BaCuF7Zn [P21/c, monoclinic], element: Cu by r2SCAN+U (U by linear response) → DFT+U electronic band gap (r2SCAN functional, own Hubbard U, V omitted) 1.67 eV